First-principles data

## a-In-Zn-O (cation ratio In:Zn = 1:2), O atom (neighbours In at 2.04 Å (which has 5 O), In at 2.10 Å (6 O), In at 2.20 Å (5 O), Zn at 2.40 Å (5 O)), defect-free, quenched sample 4, 1 eV broadening, energy scale calibrated to ZnO's measured peak
r2SCAN with half a core hole results
remark: not checked against measurements; a learned potential made the glass
O K-edge XAS peak cross-section (1st of 4 peaks): 0.90 Mb
O K-edge absorption cross section at the 2nd of 4 peaks: 0.77 Mb
peak absorption cross section σ_peak at the oxygen K edge (3rd peak out of 4): 0.93 Mb
maximum cross-section of the 4th of 4 peaks in the O K-edge absorption spectrum: 0.46 Mb

## W(NtBu)2(NMe2)2 adsorbed on bare hexagonal La2O3(0001), coverage 0.62 per nm², intact
rev-vdW-DF2//r2SCAN+rVV10 results
remark: not checked against measurements
electronic adsorption energy ΔE_ads, exothermic negative: -1.73 eV